Crystal & Symmetry & Method & Formation energy per atom [eV atom⁻¹] \\
\hline
PaNiAg4 & P4/nmm & r2SCAN & 0.0 \\